Within r²SCAN+rVV10, the etch step Cl2(g) → Cl (on 1 Al) + Cl (on 1 O) (Cl2 breaking its Cl-Cl bond) on clean (1-102) face of α-phase Al2O3 (lateral cell size: 1.22 nm²) is found to have a Δμz per cell (surface with adsorbed products − initial surface, z pointing out of the surface) of -0.41 e Å.
Within harmonic transition-state theory on optB88-vdW//rev-vdW-DF2, the loss of one H atom from adsorbed CH2NH2 to the Si/Ti-terminated Ti5Si3(0001) surface, leaving CHNH2* and H* (remark: the same calculation in rev-vdW-DF2 missed its lab check on barriers; the program warned about an electronic state; the barrier may be too low, as DFT didn't follow the whole path) is found to have a log10(kf/s⁻¹) at 200 °C of 4.4, a log10(kf/s⁻¹) at 300 °C of 6.0, a log10(kf/s⁻¹) at 400 °C of 7.1 and a log10 of the reverse reaction rate per site in s⁻¹ at unit coverages and 300 °C of -1.2.
the reaction Ni(iPr-dad)* → Ni(CH3CH(CH3)NCHCHNC(CH3)CH3)* + H* on Al-terminated Ni2Al3(10-11) (iPr-dad: 1,4-diisopropyl-1,4-diazabutadiene) was studied in optB88-vdW//rev-vdW-DF2 (remark: the same calculation in rev-vdW-DF2 missed its lab check), where its activation energy from the adsorbed reactant equals 0.89 eV.
An O atom (bonded to 3 In and 1 Zn; 3.11 Å from the defect) at an O vacancy holding one H (charge +1; as H on metal; the missing O was bonded to 3 In; nearest metals In at 1.9 Å, In at 2.0 Å, In at 2.1 Å, Zn at 3.5 Å and In at 3.5 Å) in amorphous ternary oxide containing indium and zinc in a mole ratio of 5 to 1 was studied in DFT (r2SCAN) (remark: not checked against measurements; a learned potential made the glass; without the cell's charged background, about 0.2 eV higher per unit of positive charge; with the core hole its sign may differ), where its O 1s binding energy shift in the initial-state approximation, relative to the O mean in the pristine film equals 0.37 eV and its initial-state oxygen 1s core-electron binding energy minus that of the same atom without the defect equals -0.08 eV.
The band of the bend of OH bonded to Ga and In (the highest in wavenumber of 4 such; one mode per cell) at the reacting site before the step O-H* + MoO2Cl2 → O-MoO2Cl* + HCl on amorphous InGaZnO4 surface with 6.9 OH groups per nm² (slab model with a cell area of 1.2 nm²) was studied in rev-vdW-DF2 (remark: not checked against measurements; one small patch, and a learned potential made the glass), where its infrared intensity per cell for polarization perpendicular to the surface equals 4.8 km/mol.
Within PBEsol ΔSCF on r²SCAN+rVV10 geometries, a surface O atom (bonded to H and 2 Hf; donating an H bond to S; 0.1 Å above the adsorbate-free surface's top heavy atom) beside reacted MeSH (split into CH3S (on Hf) and H (on O)) on HfO2(-111) (monoclinic, clean surface) (surface coverage 0.76 nm⁻²) (remark: its lab check passed, but had no case like this; other products may be lower) is found to have a BE(O 1s) relative to E_vac of the surface prior to adsorption (single-line experimental calibration) of 536.86 eV and a XPS chemical shift of O 1s from the substrate component of 1.21 eV.
Within rev-vdW-DF2, the reaction CH3OH* → CH2OH* + H* on Rh(211) precovered with 1.7 acac per nm² (1.78 nm² cell, acac: acetylacetonate) (remark: this method missed its lab check on clean surfaces' barriers; the barrier may be too high, as the path starts above the reactants' lowest state) is found to have an activation energy from the adsorbed reactant of 0.75 eV and a reverse activation barrier from the separately adsorbed products of 0.83 eV.
Al(CH3)2Cl(ads) → Al(CH3)2(ads) + Cl(ads) over Cl-precovered (7.5 per nm²) Al/Ni-terminated NiAl(110) (periodic surface cell of 0.94 square nanometres) was studied in harmonic transition-state theory on RPBE//rev-vdW-DF2 (remark: no saddle was found on the path; may be too fast, as any rise to the separated fragments isn't counted), where its log₁₀ of the reaction probability per gas-surface collision at 300 °C, without blocking by the layer equals -26.8.
Within DD-r²SCAN, Zn on Y's site in cubic Y2O3 (Ia-3) (on the Y site with 6 O neighbours at a mean 2.28 Å, net spin 3 μB at charge +2 and 2 μB at charge +1, in a metastable form at charge +2) (remark: the same atoms are lower as another defect) is found to have a mass-weighted displacement ΔQ between charge states +2 and +1 of 2.92 amu^½ Å and a maximum ionic displacement between the +2 and +1 charge states of 0.21 angstrom.
Within DFT (r2SCAN), an ordered alloy with Cd on 1 of 16 Mo sites in Mo (Im-3m) (neutral Mo15Cd cell of symmetry Pm-3m, in tension along [100], other stresses relaxed) is found to have a relative change in volume ΔV/V0 under 12.5% tensile strain of 4.2 %, a relative change in volume ΔV/V0 under 13.8% tensile strain of 4.3 % and a relative change in volume ΔV/V0 under 15% tensile strain of 4.5 %.
the reaction Ir(C2H4)2(acac)* + O* → Ir(C2H4)2* + CH3C(O)2CHC(CH3)O* on Ir(100) (acac: acetylacetonate) was studied in rev-vdW-DF2 (remark: this method puts whole depositions too far uphill; a bond is so stretched that an adsorbate may be little more than its pieces), where its energy change of the surface reaction, each species adsorbed on its own equals -0.84 eV.
Within DFT (r2SCAN), an In atom (bonded to 5 O; to 6 O without the defect; 2.36 Å from the defect) at an O vacancy (charge 0; the missing O was bonded to 3 In; nearest metals In at 1.6 Å, In at 2.0 Å, In at 2.4 Å, Zn at 3.1 Å and In at 3.5 Å) in amorphous ternary oxide containing indium and zinc in a mole ratio of 2 to 1 (remark: such values missed their lab check, which had only other elements; a learned potential made the glass) is found to have a ¹¹⁵In C_Q of -230 MHz and a quadrupolar asymmetry of 0.85.
Within DFT-LDA, Er-doped polar orthorhombic Hf0.5Zr0.5O2 (Pca2₁) with Er on 6.25% of cation sites and charge-compensating vacancies on 1.56% of O sites (film orientation (111), biaxial strain 0%, one Hf15Zr15Er2O63 SQS, switching path: uniform, via tetragonal) (remark: not checked against measurements) is found to have a switching barrier Eb of 42.3 meV per formula unit, an energy difference between the reversed and initial states at fixed dopant positions of 13.1 meV per formula unit and a c-axis spontaneous polarization, half the polarization change on switching of 51.6 μC cm⁻².
An In atom (neighbours O at 2.06, 2.09, 2.17, 2.17 and 2.23 Å; nearest metal In at 3.09 Å; 2.61 Å from the defect) at an O vacancy (charge +2; the missing O was bonded to 3 In and 1 Ga; nearest metals In at 2.4 Å, In at 2.4 Å, Ga at 2.5 Å, In at 2.6 Å and Ga at 3.1 Å) in amorphous ternary oxide containing indium and gallium in a mole ratio of 1 to 1 was studied in r²SCAN ΔSCF (remark: not checked against measurements; a learned potential made the glass; includes a lasting rearrangement of the glass; without the cell's charged background, about 0.2 eV higher per unit of positive charge), where its ΔEB(In 3d) with respect to the pristine-film In average equals 0.21 eV.
a polar Pca2_1 ZrO2(001) slab between the (110) faces of two tungsten electrodes shorted together (8 cation planes thick, bcc W strained to fit the film, abrupt single-domain model, polarization counted from cubic fluorite, with 1/2 F added for each outermost cation at its top interface, at the bottom electrode) was studied in PBEsol with a finer k-mesh on r²SCAN+rVV10 geometries (remark: the same calculation in r2SCAN+rVV10 missed its lab check; includes any change in the interface's bonding), where its n-type SBH difference between polarization states (away from minus toward the electrode) equals -0.31 eV.
Within r²SCAN+rVV10, the reaction Sc(CH3COO)2* + F* + CH3COOH(g) → Sc(CH3COO)3* + HF(g) at a top Sc atom (originally bonded to 5 F) on ScF3(100) (5-fold-coordinated site) (in-plane supercell area: 1.62 nm2) (remark: not checked against measurements; a state may be metastable; includes a rearrangement of the surface) is found to have a ΔE of ligand uptake of 0.15 eV.
Ru(EtCp)2 adsorbed on fluorinated anatase TiO2(101), with 5.2 terminal F and 5.2 bridging F per nm² (non-dissociative adsorption, θ = 0.86 nm⁻²) was studied in r²SCAN+rVV10 (remark: the gap nearly closes, so it's sensitive to the cell and method), where its surface preparation energy (distortion to the adsorption geometry) equals 0.31 eV, its energy cost of distorting the adsorbate from its free geometry to its adsorbed geometry equals 0.15 eV, its E_int between the deformed adsorbate and surface equals -1.64 eV and its E_ads,nl (nonlocal dispersion part of the adsorption energy) equals -0.59 eV.
Within r²SCAN+rVV10, a free-standing (0001) film of 7 cation layers cut from wurtzite (P63mc) GaN (2×2 cell, with 3 × (OH⁻ added on the positive face and H⁺ added on the negative face), doped with 1 Al for Ga per 35 Å² cell, dopants in the outermost cation layer at the polarization's positive face) (remark: not checked against measurements) is found to have a solution energy (taking up wurtzite AlN and giving off wurtzite GaN) of -0.473 eV per Al.
The reaction GeH3SiH3(g) → GeH3* + SiH3* (dissociative adsorption) at neighbouring atoms of two dimers in one row (bare Si and bare Si) on otherwise H-passivated Si(001)-2×1 surface (2.36 nm² simulation cell) was studied in transition-state theory on r²SCAN+rVV10 (remark: this method missed its lab check on barriers), where its log10(k/s⁻¹) from the adsorbed state at 800 °C equals 11.2 and its log10(k/s⁻¹) from the adsorbed state at 1000 °C equals 11.3.
Sb on B's site in ZrB2 (P6/mmm) was studied in DFT (r2SCAN), where its Sb Bader charge equals -0.75 e, its local magnetic moment on Sb equals 0 μB, its defect relaxation volume equals 19.4 Å³, its shortest Sb-B interatomic distance equals 2.12 angstrom and its shortest Sb-Zr interatomic distance equals 2.69 angstrom.
Within r²SCAN on r²SCAN+rVV10 geometries, the reaction Si-O + HF → Si-F + H-O of one molecule with one Si-O bond in amorphous-phase Y2Si2O7 (for one 1.61 Å Si–O bond chosen for a low-energy transition state, attacked Si bonded to 4 O, leaving O bonded to 1 Si and 2 Y at 88° and 141° to that bond) (remark: the same calculation in r2SCAN+rVV10 missed its lab check on reaction energies; a learned potential made the glass; other bonds change too; the search is unsure in glasses with a metal; the molecule splits at another bond first; the attacked bond doesn't fully break) is found to have a reaction energy ΔE referenced to the isolated molecule and the bare glass, negative if favorable of -0.30 eV.
Within PW6B95-D3(BJ)//ωB97X-D3(BJ), the reactant-complex minimum on the gas-phase potential energy surface for the protolysis RuF5 + HN(CH3)2 → Ru(N(CH3)2)F4 + HF (2S + 1 = 4) (remark: not checked against measurements) is found to have a relative enthalpy at 298 K (vs. separated reactants) of -240.6 kJ/mol.
Ir on Si's site in 4H-SiC (P63mc) (4H polytype, charge -2, spin 3/2, on the hexagonal site of Si, about C3v symmetry, nucleus: C with 4 Si at 1.86 to 1.91 Å, 4.77 Å from the atom with the most spin, mean of 6 alike) was studied in hybrid DFT (HSE06), where its smallest-magnitude principal value of the ¹³C hyperfine tensor equals 7.07 MHz, its A(¹³C) principal value (second largest in magnitude) equals 7.08 MHz, its A(¹³C) principal value (largest in magnitude) equals 9.50 MHz and its core polarisation term of the ¹³C isotropic HFCC equals -0.61 MHz.
the pre-reactive complex for gas-phase ligand exchange between NbHF4 and BH3 to form NbH2F3 and BH2F (singlet spin state) was studied in ωB97M-V//ωB97X-D3(BJ) (remark: not checked against measurements), where its relative enthalpy at 298 K (vs. separated reactants) equals -107.3 kJ/mol.